DFT results

## Cr-doped wurtzite GaN with Cr on 25% of cation sites, stress-free, one quasi-random Ga36Cr12N48 cell
HSE06 results
remark: not checked against measurements; an electronic state is unsure
√(C_33^D/ρ): 7.38 km/s

## Ca-doped wurtzite Zn0.67Mg0.33O with Ca on 16.7% of cation sites, stress-free, one quasi-random Zn24Mg16Ca8O48 cell
PBEsol results
remark: not checked against measurements
√(C_33^D/ρ): 6.31 km/s

## wurtzite Al0.67Sc0.33N with Mg on 2.08% of the cation sites and Si on 2.08% of the cation sites, stress-free, one quasi-random Al30Sc16SiMgN48 cell
r²SCAN results
√(C_33^D/ρ): 8.84 km/s

## wurtzite GaN alloyed with Mg and Ti at 16.7% and 16.7% of the cation sites, respectively, (0001) film at +2% biaxial strain, one quasi-random Ga32Mg8Ti8N48 cell
r²SCAN results
remark: not checked against measurements
√(C_33^D/ρ): 7.29 km/s

## wurtzite GaN alloyed with Be and Zr at 4.17% and 4.17% of the cation sites, respectively, stress-free, one quasi-random Ga44Be2Zr2N48 cell
r2SCAN+rVV10 results
remark: not checked against measurements
√(C_33^D/ρ): 7.99 km/s

## wurtzite ZnO with In on 8.33% of the cation sites and compensating vacancies on 4.17% of the cation sites, stress-free, one quasi-random Zn42In4O48 cell
PBEsol results
remark: not checked against measurements; the gap is narrow, which makes responses unsure
√(C_33^D/ρ): 5.56 km/s

## wurtzite Zn0.67Mg0.33O:Sc with 12.5% cation-site substitution and 6.25% of cation sites vacant for charge compensation, stress-free, one quasi-random Zn23Mg16Sc6O48 cell
HSE06 results
remark: not checked against measurements
√(C_33^D/ρ): 5.93 km/s

## wurtzite Al0.67Sc0.33N alloyed with Ca and Hf at 4.17% and 4.17% of the cation sites, respectively, stress-free, one quasi-random Al28Sc16Hf2Ca2N48 cell
r²SCAN results
√(C_33^D/ρ): 8.11 km/s

## wurtzite GaN with Nd on 33.3% of the cation sites, stress-free, one quasi-random Ga32Nd16N48 cell
LDA results
remark: not checked against measurements
√(C_33^D/ρ): 5.95 km/s

## wurtzite Zn0.67Mg0.33O:La with 4.17% cation-site substitution and 2.08% of cation sites vacant for charge compensation, stress-free, one quasi-random Zn29Mg16La2O48 cell
r2SCAN+rVV10 results
remark: not checked against measurements
√(C_33^D/ρ): 6.37 km/s

## wurtzite ZnO:Sn with 2.08% cation-site substitution and 2.08% of cation sites vacant for charge compensation, stress-free, one quasi-random Zn46SnO48 cell
HSE06 results
remark: not checked against measurements
√(C_33^D/ρ): 6.15 km/s

## Cd-doped wurtzite ZnS with Cd on 8.33% of cation sites, stress-free, one quasi-random Zn44Cd4S48 cell
r²SCAN results
remark: not checked against measurements
√(C_33^D/ρ): 5.87 km/s